Calculations on a C atom (in C3H9Si; bonded to 3 H and Si; C-Si 1.86 Å; one of 2 alike) of reacted SiMe3Cl (split into C3H9Si (on N) and Cl (on Si)) on β-Si3N4 (10-10) surface without adsorbates (0.76 nm⁻² coverage) with r2SCAN ΔSCF on r2SCAN+rVV10 geometries (remark: its lab check passed, but had no case like this; other products may be lower) yield a core-level C 1s binding energy (from the vacuum level of the adsorbate-free surface, calibrated to one measured line) of 288.93 eV.
Calculations on a C atom (in C10H10LaO3; bonded to H and 2 C; C-C 1.38 to 1.42 Å) of the adsorbed product of the step O-La(C5H5)2* + O3 → O-La(C5H5)(C5H5O3)* (earlier: LaCp3 binds at O-H and loses Cp as CpH) on α-cristobalite SiO2(101) with 4.9 Q³ silanols/nm² (0.61 nm⁻² coverage) with PBEsol ΔSCF on r2SCAN+rVV10 geometries (remark: its lab check passed, but had no case like this; the product may have lower forms; less sure, as electrons probably drifted into a level that the hole pulls down) yield a core-level C 1s binding energy (from the vacuum level of the adsorbate-free surface, calibrated to one measured line) of 289.89 eV.
Calculations on a C atom (in C12H29N3Ta; bonded to 3 H and C; C-C 1.53 Å) of reacted Ta(NtBu)(NEt2)3 (split into C12H29N3Ta (on O and Zr) and C4H10N (on Zr)) on bare (-111) surface of monoclinic ZrO2 (0.56 nm⁻² coverage) with PBEsol ΔSCF on r2SCAN+rVV10 geometries (remark: its lab check passed, but had no case like this; other products may be lower) yield a core-level C 1s binding energy (from the vacuum level of the adsorbate-free surface, calibrated to one measured line) of 289.59 eV.
Calculations on a C atom (in C4H12NSi; bonded to 3 H and C; one of 2 alike) of the adsorbed product of the step SiH2(NEt2)2 → SiH2(NEt2)* + NEt2* on bare (-111) surface of monoclinic HfO2 (0.76 nm⁻² coverage) with r2SCAN ΔSCF on r2SCAN+rVV10 geometries (remark: its lab check passed, but had no case like this; the product may have lower forms) yield a core-level C 1s binding energy (from the vacuum level of the adsorbate-free surface, calibrated to one measured line) of 290.23 eV.